[Fe(H2O)6]³⁺(aq), octahedrally coordinated, sextet spin state by B3LYP-D4/C-PCM with no outer waters -> shortest Fe–O(water) distance 2.031 Å, longest Fe–O(H2O) bond 2.036 Å